DFT (r2SCAN) predicts that In3AlP3As [#25] has an aggregate shear-wave velocity VS of 2.862 km s⁻¹ and an elastic-constant Debye temperature TD of 325.0 K.
MACE-MPA-0 (machine-learned potential) predicts that SrCoNiP2 [#22] (F222 order) has an aggregate shear-wave velocity VS of 2.453 km s⁻¹ and an elastic-constant Debye temperature TD of 317.6 K.
DFT (r2SCAN) gives lead manganese tungstate [#14] (remark: not the ground state) an aggregate shear-wave velocity VS of 1.922 km s⁻¹ and an elastic-constant Debye temperature TD of 273.8 K.
DFT-PBEsol predicts that ScAgAlSn [#47] has an aggregate shear-wave velocity VS of 2.657 km s⁻¹ and an elastic-constant Debye temperature TD of 330.8 K.